Calculated properties

formula  system  functional  remark  result
bare Ta(110)  N atom (bonded to 2 C and Si, and to Ta of the surface; one of 2 alike) of intact adsorbed SiMe2(NMe2)2, coverage 0.81 per nm²  r²SCAN on r²SCAN+rVV10 geometries  at best metastable, as a reacted form is lower  Q_Bader of N (ground state) -1.50 e; atoms-in-molecules (AIM) charge on N with the core vacancy present and its charge counted -1.33 e; adsorbate Bader electron gain in the core-hole state (overstates charge transfer) 0.44
hexagonal GaN  In–Mg defect pair (In_Ga–Mg_Ga), in the q = -1 charge state  r2SCAN meta-GGA  -  net Bader charge of one nitrogen atom located 3.6 Å from the centre of the defect -1.61 e; net Bader charge of one gallium atom located 3.9 Å from the centre of the defect 1.60 e; Ga Bader charge averaged over 2 atoms located 4.2 Å from the center of the defect 1.61 e; Ga Bader charge averaged over 2 atoms located 4.5 Å from the center of the defect 1.61 e; net Bader charge of one nitrogen atom located 4.6 Å from the centre of the defect -1.62 e
clean (110) surface of molybdenum  N atom (bonded to 2 C and Hf, and to Mo of the surface) of intact adsorbed HfCp(NMe2)3, adsorbed at a surface density of 0.89 × 10¹⁴ per cm²  r²SCAN on r²SCAN+rVV10 geometries  partly dissociated, with a bond stretched by over 18%  Q_Bader of N (ground state) -1.27 e; atoms-in-molecules (AIM) charge on N with the core vacancy present and its charge counted -1.21 e; adsorbate Bader electron gain in the core-hole state (overstates charge transfer) 0.64
amorphous SiO2 with 4.1 F per nm²  N atom (bonded to H and 2 C, and to Si of the surface) of intact adsorbed HNMe2, coverage 0.69 per nm²  r²SCAN on r²SCAN+rVV10 geometries  one small patch, and a learned potential made the glass; the surface is metastable, as it has a lower form  Q_Bader of N (ground state) -1.24 e; atoms-in-molecules (AIM) charge on N with the core vacancy present and its charge counted -1.25 e; adsorbate Bader electron gain in the core-hole state (overstates charge transfer) 0.13
hydroxyl-covered (0001) face of alpha-Al2O3 bearing 15.3 bridged OH groups per square nanometre  N atom (in a molecule with no bond to the surface; bonded to 2 N; accepting an H bond from O) of intact adsorbed benzotriazole, adsorbed at a surface density of 0.73 × 10¹⁴ per cm²  r²SCAN on r²SCAN+rVV10 geometries  -  Q_Bader of N (ground state) -0.08 e; atoms-in-molecules (AIM) charge on N with the core vacancy present and its charge counted -0.36 e; adsorbate Bader electron gain in the core-hole state (overstates charge transfer) 0.10
hexagonal BN  Al–O defect pair (Al_B–O_N), defect charge -1, lattice constants taken from experiment  r2SCAN meta-GGA  -  N Bader charge averaged over 2 atoms located 1.9 Å from the center of the defect -2.24 e; B Bader charge averaged over 2 atoms located 2.1 Å from the center of the defect 2.25 e; B Bader charge averaged over 2 atoms located 2.6 Å from the center of the defect 2.22 e; N Bader charge averaged over 2 atoms located 2.6 Å from the center of the defect -2.22 e; net Bader charge of one boron atom located 2.8 Å from the centre of the defect 1.06 e; B Bader charge averaged over 2 atoms located 3.0 Å from the center of the defect 2.22 e
hydroxylated anatase TiO2(001) surface (4.7 terminal OH/nm²)  N atom (bonded to 2 C and Hf; one of 2 alike) of intact adsorbed Hf(NMe2)4, adsorbed at a surface density of 0.78 × 10¹⁴ per cm²  r²SCAN on r²SCAN+rVV10 geometries  the real surface's full reconstruction is left out; at best metastable, as a reacted form is lower  Q_Bader of N (ground state) -1.27 e; atoms-in-molecules (AIM) charge on N with the core vacancy present and its charge counted -1.19 e; adsorbate Bader electron gain in the core-hole state (overstates charge transfer) 0.24; range of initial-state N 1s core-level shifts among like atoms (max − min) 0.30 eV
clean (10-10) surface of β-Si3N4  surface N atom (bonded to 3 Si, and to Al of the adsorbate; level with the adsorbate-free surface's top heavy atom) beside reacted AlCl3 (split into AlCl (on N) and 2 × Cl (on Si)), adsorbed at a surface density of 0.76 × 10¹⁴ per cm²  r²SCAN on r²SCAN+rVV10 geometries  other products may be lower  Q_Bader of N (ground state) -2.33 e; atoms-in-molecules (AIM) charge on N with the core vacancy present and its charge counted -1.75 e